| crystal | case | method | remark | In 1s binding energy shift without final-state effects, relative to the In average in the defect-free film [eV] | initial-state contribution to the In 1s binding energy shift, referenced to the same atom with no defect present [eV] |
|---|---|---|---|---|---|
| amorphous InGaZnO4 of low density (5.53 g/cm³) | In atom (with a share of the trapped electrons; neighbours O at 2.15, 2.16, 2.21 and 2.23 Å; nearest metal In at 2.89 Å; 2.04 Å from the defect) at an O vacancy (charge 0; the missing O was bonded to 2 In and 1 Ga; nearest metals In at 1.9 Å, In at 2.0 Å, Ga at 2.9 Å, Zn at 3.9 Å and Zn at 4.0 Å) | r2SCAN | not checked against measurements; a learned potential made the glass; with the core hole its sign may differ | 0.19 | 0.24 |
| indium zinc oxide (amorphous, 5 In per 1 Zn) | In atom (bonded to 6 O; 2.62 Å from the defect) at interstitial H (charge -1; as H on metal; nearest metals In at 1.8 Å, In at 2.6 Å, In at 2.7 Å, In at 3.0 Å and In at 3.1 Å) | r2SCAN | not checked against measurements; a learned potential made the glass; usually not the lowest form at this charge; without the cell's charged background, about 0.2 eV higher per unit of positive charge; with the core hole its sign may differ | -0.28 | 0.17 |
| indium gallium oxide (amorphous, 1 In per 1 Ga) | In atom (bonded to 4 O; 3.57 Å from the defect) at an O vacancy (charge 0; the missing O was bonded to 3 In; nearest metals In at 1.8 Å, In at 2.0 Å, In at 2.0 Å, Ga at 3.2 Å and In at 3.6 Å) | r2SCAN | not checked against measurements; a learned potential made the glass; with the core hole its sign may differ | -0.40 | 0.09 |
| amorphous indium gallium zinc oxide with an atomic ratio of In:Ga:Zn = 2:1:1 | In atom (bonded to 6 O; 3.91 Å from the defect) at an O vacancy (charge 0; the missing O was bonded to 1 In, 1 Ga and 1 Zn; nearest metals Ga at 1.5 Å, In at 1.9 Å, Zn at 2.5 Å, Ga at 3.4 Å and Zn at 3.5 Å) | r2SCAN | not checked against measurements; a learned potential made the glass; with the core hole its sign may differ | 0.37 | -0.10 |
| amorphous indium gallium zinc oxide with an atomic ratio of In:Ga:Zn = 4:2:3 | In atom (bonded to 6 O; 3.71 Å from the defect) at an O vacancy holding one H (charge -1; as H on metal; the missing O was bonded to 3 In and 1 Zn; nearest metals In at 1.9 Å, In at 2.2 Å, In at 2.2 Å, In at 2.4 Å and Zn at 2.9 Å) | r2SCAN | not checked against measurements; a learned potential made the glass; it may ionize in a larger cell; metals trap two of the electrons, and in HSE06 such forms are almost never as stable as charge +1; without the cell's charged background, about 0.2 eV higher per unit of positive charge; with the core hole its sign may differ | -0.35 | 0.00 |
| amorphous indium gallium zinc oxide with an atomic ratio of In:Ga:Zn = 10:1:1 | In atom (bonded to 4 O; to 5 O without the defect; 2.54 Å from the defect) at an O vacancy (charge +2; the missing O was bonded to 4 In; nearest metals In at 2.1 Å, In at 2.4 Å, In at 2.6 Å, In at 2.6 Å and Zn at 3.4 Å) | r2SCAN | not checked against measurements; a learned potential made the glass; without the cell's charged background, about 0.2 eV higher per unit of positive charge; with the core hole its sign may differ | 0.67 | 0.31 |
| amorphous indium gallium zinc oxide with an atomic ratio of In:Ga:Zn = 4:1:1 | In atom (bonded to 6 O; to 7 O without the defect; 3.23 Å from the defect) at interstitial H (charge -1; as a hydroxyl; nearest metals In at 2.3 Å, Zn at 2.4 Å, In at 2.5 Å, Zn at 2.5 Å and In at 2.7 Å) | r2SCAN | not checked against measurements; a learned potential made the glass; it may ionize in a larger cell; metals trap two of the electrons, and in HSE06 such forms are almost never as stable as charge +1; without the cell's charged background, about 0.2 eV higher per unit of positive charge; with the core hole its sign may differ | 0.03 | -0.09 |